According to rev-vdW-DF2//r2SCAN+rVV10, the reaction In(Me2amd)* + H(Me2amd)(g) → In(Me2amd)2* + H* (on O) (Me2amd = N,N'-dimethylacetamidinate) at a top In atom (originally bonded to 5 O) on bare bixbyite In2O3(111) (1.78 nm² cell) (remark: not checked against measurements; a state may be metastable) has a ΔE of ligand uptake of -0.13 eV.

According to r2SCAN-D4//PBE0-D3(BJ), the gas-phase reaction In(NMe2)2(OiPr) → In(NMe2)2 + OiPr (remark: not checked against measurements) has an enthalpy of bond dissociation at 298 K of 262.8 kJ/mol.

At the r2SCAN+SOC + Boltzmann transport with a constant mean free path level, Y4Rh9Si5 [R-3m] (r2SCAN structure) (remark: the same calculation in r2SCAN missed its lab check; so anisotropic that a polycrystal's value can lie far from the mean) shows an ordinary RH at 295 K (H ∥ a, low-field limit, negative if electron-like) of 3.41 ×10⁻¹⁰ m³/C, a low-field ordinary RH (295 K, H ∥ c) of 8.31 ×10⁻¹⁰ m³/C and an ordinary Hall effect (OHE) coefficient averaged over orientations at 295 K (weak field, negative for electrons) of 5.04 ×10⁻¹⁰ m³/C.

According to r2SCAN meta-GGA, a Ga atom (bonded to 5 O; to 4 O without the defect; 2.81 Å from the defect) at interstitial H (charge -1; as a hydroxyl; nearest metals Zn at 2.4 Å, Zn at 2.5 Å, Ga at 2.8 Å, Ga at 2.9 Å and Zn at 2.9 Å) in amorphous oxide with a metal composition of In:Ga:Zn = 1:3:6 (remark: such values missed their lab check; a learned potential made the glass; it may ionize in a larger cell; metals trap two of the electrons, and in HSE06 such forms are almost never as stable as charge +1) has a ⁷¹Ga quadrupolar coupling constant C_Q of -10.8 MHz and an electric-field-gradient (EFG) asymmetry η of 0.62.

At the HSE06 on r2SCAN geometries level, a Ga atom (neighbours O at 1.84, 1.85, 1.88 and 1.92 Å; nearest metal Ga at 2.94 Å; 2.39 Å from the defect) at an O vacancy (charge +2; the missing O was bonded to 1 In and 3 Ga; nearest metals In at 2.0 Å, Ga at 2.2 Å, Ga at 2.4 Å, Ga at 2.8 Å and Ga at 3.3 Å) in amorphous In-Ga-O with In:Ga = 1:5 (remark: such values missed their lab check; a learned potential made the glass; includes a lasting rearrangement of the glass) shows a ⁷¹Ga quadrupolar coupling constant C_Q of 27.8 MHz and an electric-field-gradient (EFG) asymmetry η of 0.18.

According to rev-vdW-DF2//r2SCAN+rVV10, the reaction H* + H* → H2(g) (recombinative desorption) at two neighbouring top atoms (Si-H and Si-H) on H-terminated 4H-SiC(0001) (in-plane supercell area 0.98 nm²) (remark: not checked against measurements) has an energy of reaction to the separated products of 3.13 eV.

At the HSE06 ΔSCF on r2SCAN geometries level, a Ga atom (neighbours O at 1.82, 1.83, 1.84 and 1.92 Å; nearest metal In at 2.77 Å) in amorphous In-Ga-O with In:Ga = 1:1 (undefected host, quenched structure no. 3) (remark: not checked against measurements; a learned potential made the glass) shows a Ga 2p chemical shift in binding energy, referenced to the average of all Ga sites in the defect-free film of 0.11 eV.

At the r2SCAN+rVV10 level, the etch step (*Ge)2(*GeBr)GeBr + Br2(g) → (*Ge)2GeBr2 + *GeBr2 (Br2 breaking the Ge-Ge dimer bond) on Ge(100)(2×1) with two Br atoms per dimer (one on each Ge) (A_cell = 1.28 nm²) shows a length of the new Ge-Br bond in the product (shorter of two) of 2.37 Å and a length of the new Ge-Br bond in the product (longer of two) of 2.39 Å.

According to transition-state theory on r2SCAN+rVV10, one H2O molecule in Ga2O3 glass (at the bottleneck of one simulation cell, centered 1.86 Å from the nearest atom of the unperturbed glass, shortest guest–host contact H···O 1.37 Å) (remark: not checked against measurements; a learned potential made the glass; for the intact gas, which may also react with the glass; the gas reacts beyond the saddle; one of the path's saddles is unconfirmed, so the barrier may be too low; uncertain by an order of magnitude or more; a real film may be far more permeable) has a cell-specific log10 permeability (mol/(m s Pa), dilute gas, T = 25 °C) of -53.4, a cell-specific log10 permeability (mol/(m s Pa), dilute gas, T = 200 °C) of -39.8 and a cell-specific log10 permeability (mol/(m s Pa), dilute gas, T = 400 °C) of -32.9.

At the RPBE on rescaled r2SCAN geometries level, an isolated 0.94 nm thick (110) slab of cubic Rh [No. 225] (7 ML, T = 300 K, I ∥ [001]) (remark: not checked against measurements; functionals differ widely on its moments) shows a conductance per unit width in the ballistic limit (Fermi energy shifted by -0.2 eV) of 18.0 G₀/nm, a conductance per unit width in the ballistic limit (Fermi energy shifted by -0.1 eV) of 19.6 G₀/nm, a conductance per unit width in the ballistic limit (Fermi energy shifted by +0.1 eV) of 18.4 G₀/nm and a conductance per unit width in the ballistic limit (Fermi energy shifted by +0.2 eV) of 18.9 G₀/nm.

According to ωB97X-D3(BJ), gaseous PMe⁺ (doublet, cation of: methylphosphorus) has a zero-point energy correction of 0.918 eV, a minimum harmonic frequency ω_min of 351 cm-1 and a maximum harmonic vibrational wavenumber of 3147 cm-1.

According to ωB97M-V/SMD//B3LYP-D4, the splitting of the germanium–hydrogen bond of Ge(SiH3)2(OH)–H (a cluster mimicking SiGe) by HF dissolved in water (extra explicit waters: 3, etchant: 1 M, mechanism: associative) (remark: this method missed its lab check; the change with temperature is unreliable; ωB97M-V's barriers for Ge and SiGe are far above those from measured etch rates) has an activation free energy at 80 °C (largest rise from the reactants or any earlier minimum) of 136.0 kJ/mol and a log10 k (Eyring, per bond, k in s⁻¹, 80 °C, 1 M etchant) of -7.2.